DFT results

## near-interfacial V_O in an amorphous Al2O3/InGaZnO4 bilayer, both layers amorphous, z = 2.0 Å into amorphous Al2O3, with z = 0 at interface 2
r2SCAN results
remark: one site in one model; one charge is only metastable; a lower structure may be missing; the same calculation in HSE06 missed its lab check
transition level above valence band of amorphous InGaZnO4 (+2/+1): 3.86 eV
transition level above valence band of amorphous InGaZnO4 (+2/0): 2.96 eV

## an O vacancy with added S near the interface of amorphous SiO2 on amorphous InGaZnO4 (model 2), 1.3 Å into the amorphous InGaZnO4 from interface 2
TASK results
remark: one site in one model; a metastable level in HSE06; includes a wider rearrangement of the stack; an unsure charge correction; its depth differs with its charge; the same calculation in HSE06 missed its lab check
transition level above valence band of amorphous InGaZnO4 (+4/+3): 1.40 eV